Computed values

Al7SnSe6S2 [Cm] (far configuration) was studied in r²SCAN+D3(BJ), where its shortest distance between the two Sn atoms equals 4.152 Å.
A Hg dopant on an Al site (HgAl) (site 2 of 2) in alpha-trilithium hexahydroaluminate (site fraction 1/4) was studied in mBJ, where its net spin moment of the cell equals 1 μB and its largest spin moment on one atom equals 0.104 μB.
Within PBEsol, a film with its surfaces parallel to the (11-20) planes of PdAu (slab thickness ca. 7 Å, Miller indices {110} in the underlying cubic lattice, Ag substitution at the outermost Pd positions) is found to have a work function of 4.90 eV.
Within PBE, the (11-20) face of 2H-elemental silicon (11.5 Å thick hydrogen-passivated film) is found to have an ionization potential of 4.65 eV.
Within r2SCAN, a neutral Si vacancy in YLuSi2O7 [C2] (33-atom cell) is found to have a net spin moment of the cell of 4 μB and a largest spin moment on one atom of 0.893 μB.
Within PBEsol, In2AlSb3 [P3m1] is found to have a lattice constant a of 4.529 Å and a lattice constant c of 11.07 Å.
LiSi2N3 [Cmc21] was studied in PBE+D3 (remark: doubtful: it includes the strain energy of another functional's geometry), where its formation energy equals -1.16 eV per atom.
Within LDA, the (010) face of ordered Sc0.25Al0.75N [Cm] (d_slab = 6.5 Å) is found to have an electron affinity of 2.73 eV.
A film with its surfaces parallel to the (101) planes of NiFe (slab thickness ca. 10 Å, Miller indices {111} in the underlying cubic lattice, Al substitution at the outermost Fe positions) was studied in PBEsol, where its work function equals 4.80 eV.
Within PBE, a neutral Sr monovacancy (VSr) in rock-salt strontium monosulfide (32-atom cell, S-rich growth conditions) is found to have a formation energy of 2.94 eV.
Within PBE+D3(BJ), a freestanding sheet of ordered Mo0.75W0.25SSe [R3m] (thickness 1 layer) (remark: doubtful) is found to have an electron affinity of 3.57 eV.
Within PBE+D3(BJ), Ge substituting for As in In3AsSb2 [P-3m1] (1 in 4) (remark: doubtful) is found to have a density of states within about 0.4 eV of the Fermi level of 0.502 states/eV per atom.
A Pb dopant on a Bi site (PbBi) in a sheet of BiSbS3 (site fraction 1/4) was studied in HSEsol (remark: doubtful), where its net spin moment of the cell equals 0.998 μB.
MnFeNi6 [Fm-3m] was studied in PBEsol, where its volume equals 10.7 Å³ per atom.
Neutral Hg on the Cd site (HgCd) (site 2 of 3) in ordered Cd0.75Hg0.25Te [Pm] (32-site supercell) was studied in PBEsol, where its mean outward shift of the defect site's first shell of neighbours equals 0.007 Å and its largest shift of a host atom equals 0.009 Å.
Within r2SCAN, a neutral Al interstitial (Al(i)) in ordered Ba0.5Ca0.5Al2 [Pmmm] (24-site supercell) is found to have a density of states within about 0.4 eV of the Fermi level of 0.461 states/eV per atom.
Within r2SCAN, the (11-20) face of ScGaZnO4 [R3m] (d_slab = 8.2 Å) is found to have an ionization potential of 6.07 eV.
The (11-20) surface of Ca3S2Se [P-6m2] (8.0 Å film) was studied in r2SCAN, where its ionization potential equals 4.82 eV.
Within PET-MAD-S 1.6 (machine-learned potential), neutral S on the Se site (SSe) (site 1 of 3) in ordered NbS0.5Se1.5 [P-6m2] (pure-element reservoirs, 36-atom supercell) (remark: doubtful: it includes the strain energy of another functional's geometry) is found to have a formation energy of -0.45 eV.
Within LDA, Mg5Cd2Se7 [Immm] (remark: doubtful: the gap is so narrow that the bands may be inverted) is found to have a mean electron effective mass of 0.31 electron masses.
Within PBE, L10 MgIn is found to have a density of states within about 0.2 eV of the Fermi level of 0.405 states/eV per atom and a mean Fermi velocity of 12.55 10⁵ m/s.
The (0001) face of EuCd2As2 [P-3m1] (d_slab = 21.8 Å) was studied in PBEsol (remark: doubtful), where its density of states within about 0.2 eV of the Fermi level equals 0.315 states/eV per atom and its spin polarisation near the Fermi level equals 87.30 %.
Within PBE, the (001) face of Co2Si-type dinickel germanide (d_slab = 7.3 Å) is found to have a surface energy of 1.55 J/m².
Within PBE, Se substituting for Br in YBi2O4Br [P4/mmm] (1 in 4) (remark: doubtful: the moment doesn't fit the electron count, so bands are partly filled on this k-mesh) is found to have a net spin moment of the cell of 0.532 μB and a largest spin moment on one atom of 0.128 μB.